An inhibitor layer of benzoic acid (bound by PhCOOH → C7H5O2* + ½ H2) on TiN(100) (clean surface) (surface cell area 1.78 nm²) was studied in RPBE//r²SCAN+rVV10 (remark: r2SCAN+rVV10 missed its lab check on layers' densities and losses; its electronic state is in doubt), where its incremental reaction energy per molecule from 0 to 0.6 molecules per nm² equals -0.71 eV.
An inhibitor layer of (dimethylamino)trimethylsilane (bound by SiMe3(NMe2) → SiC5H14N* + ½ H2) on bare rhodium(111) (surface cell area 0.99 nm²) was studied in r²SCAN+rVV10 (remark: this method missed its lab check on layers' densities and losses), where its incremental reaction energy per molecule from 0 to 1 molecules per nm² equals -1.28 eV.
Within RPBE//r²SCAN+rVV10, an inhibitor layer of octylphosphonic acid (bound by OctPO3H2 → PC8H18O3* + ½ H2) on bare ruthenium(0001) (surface cell area 1.57 nm²) (remark: r2SCAN+rVV10 missed its lab check on layers' densities and losses) is found to have an incremental reaction energy per molecule from 0 to 0.6 molecules per nm² of 0.35 eV.
Within optB88-vdW//r²SCAN+rVV10, an inhibitor layer of acetic acid (bound by AcOH → C2H3O2* + ½ H2) on distorted cubic TaN(100), bare (surface cell area 1.54 nm²) (remark: r2SCAN+rVV10 missed its lab check on layers' densities and losses; its electronic state is in doubt; r2SCAN+rVV10's magnetism here may be an artefact) is found to have an incremental reaction energy per molecule from 0 to 0.6 molecules per nm² of -3.13 eV.
An inhibitor layer of (dimethylamino)trimethylsilane (bound by SiMe3(NMe2) + H* → SiC3H9* + C2H7N) on Si0.5Ge0.5(100), with OH on each dimer's Si and H on its Ge, on alternate sides of the row (1.22 nm² cell) was studied in ωB97M-V//r²SCAN+rVV10 (remark: r2SCAN+rVV10 missed its lab check on layers' densities and losses), where its incremental reaction energy per molecule from 0 to 0.8 molecules per nm² equals -1.12 eV.
Within r²SCAN+rVV10, an inhibitor layer of (dimethylamino)trimethylsilane (bound by SiMe3(NMe2) → SiC5H14N* + ½ H2) on bare tetragonal W2N(001), of the β-Mo2N type (1.46 nm² cell) (remark: this method missed its lab check on layers' densities and losses; the slab has a lower form) is found to have an incremental reaction energy per molecule from 0 to 0.7 molecules per nm² of -2.17 eV.
An inhibitor layer of (dimethylamino)trimethylsilane (bound by SiMe3(NMe2) → SiC4H12N* + CH3*) on bare W-terminated WC(0001) (surface cell area 0.88 nm²) was studied in rev-vdW-DF2//r²SCAN+rVV10 (remark: r2SCAN+rVV10 missed its lab check on layers' densities and losses; another form of the layer is likelier; sensitive to the site; this form may be reached only by further steps), where its incremental reaction energy per molecule from 0 to 1.1 molecules per nm² equals -3.17 eV.
Within r²SCAN+rVV10, an inhibitor layer of butanethiol (bound by BuSH → C4H9S* + ½ H2) on bare Ir(111) (1.59 nm² cell) (remark: this method missed its lab check on layers' densities and losses) is found to have an incremental reaction energy per molecule from 0 to 0.6 molecules per nm² of -2.40 eV.
Within r²SCAN+rVV10, an inhibitor layer of isopropanol (bound by iPrOH → C3H7O* + ½ H2) on bare copper(111) (surface cell area 1.48 nm²) (remark: this method missed its lab check on layers' densities and losses) is found to have an incremental reaction energy per molecule from 0 to 0.7 molecules per nm² of -0.74 eV.
An inhibitor layer of FC6H4NH2 (bound by FC6H4NH2 + OH* → C6H5NF* + H2O) on amorphous HfO₂ with 6.7 OH/nm² (surface cell area 1.19 nm²) was studied in rev-vdW-DF2//r²SCAN+rVV10 (remark: r2SCAN+rVV10 missed its lab check on layers' densities and losses; one patch of a glass that a learned potential made), where its incremental reaction energy per molecule from 0 to 0.8 molecules per nm² equals 0.34 eV.
An inhibitor layer of butanethiol (bound by BuSH → C4H9S* + ½ H2) on bare tantalum(110) (surface cell area 1.23 nm²) was studied in optB88-vdW//r²SCAN+rVV10 (remark: r2SCAN+rVV10 missed its lab check on layers' densities and losses), where its incremental reaction energy per molecule from 0 to 0.8 molecules per nm² equals -3.21 eV.
Within optB88-vdW//r²SCAN+rVV10, an inhibitor layer of (3-aminopropyl)triethoxysilane (bound by APTES + H* → SiC7H18NO2* + C2H6O) on amorphous Al₂O₃ with 7.2 OH/nm² (surface cell area 1.11 nm²) (remark: r2SCAN+rVV10 missed its lab check on layers' densities and losses; one more molecule would fit; one patch of a glass that a learned potential made; the slab has a lower form) is found to have an incremental reaction energy per molecule from 0 to 0.9 molecules per nm² of -2.28 eV.
Within r²SCAN+rVV10, an inhibitor layer of (dimethylamino)dimethyl(3,3,3-trifluoropropyl)silane (bound by SiMe2(C2H4CF3)(NMe2) → SiC6H13NF3* + CH3*) on bare tungsten(110) (surface cell area 1.48 nm²) (remark: this method missed its lab check on layers' densities and losses; this form may be reached only by further steps) is found to have an incremental reaction energy per molecule from 0 to 0.7 molecules per nm² of -3.08 eV.
Within RPBE//r²SCAN+rVV10, an inhibitor layer of aniline (bound by aniline → C6H6N* + H*) on bare CoSi2(111), ending in a Si-Co-Si trilayer (1.10 nm² cell) (remark: r2SCAN+rVV10 missed its lab check on layers' densities and losses) is found to have an incremental reaction energy per molecule from 0 to 0.9 molecules per nm² of -0.35 eV.
An inhibitor layer of pinacolborane (bound by HBpin → BC6H12O2* + ½ H2) on bare molybdenum(110) (surface cell area 1.54 nm²) was studied in RPBE//r²SCAN+rVV10 (remark: r2SCAN+rVV10 missed its lab check on layers' densities and losses), where its incremental reaction energy per molecule from 0 to 0.7 molecules per nm² equals 0.01 eV.